Within DFT-r2SCAN, Al2 Ga1 Mg6 in C2/c is found to have a Ga 4s partial density of states at the Fermi level per eV per Ga atom of 0.059, a Ga 4p partial density of states at the Fermi level per eV per Ga atom of 0.59 and an Al 3p partial density of states at the Fermi level per eV per Al atom of 0.38.
Mn1 Na2 S6 Sc2 in C2/m was studied in DFT-r2SCAN, where its volume magnetization μ<sub>0M</sub> equals 0.15 T.
Within DFT-r2SCAN, Pt12 W1 Zn3 in P4/mmm is found to have an absorption cross section per unit volume of a small sphere in water from 400 to 700 nm of 11 μm²/μm³ and an absorption cross section per unit volume of a small sphere in water from 700 to 1350 nm of 2.9 μm²/μm³.
YbPt4Hg in F-43m was studied in DFT-r2SCAN, where its average Bader volume per Yb atom equals 14.3 Å3, its average Bader volume per Pt atom equals 18.5 Å3 and its average Bader volume per Hg atom equals 20.1 Å3.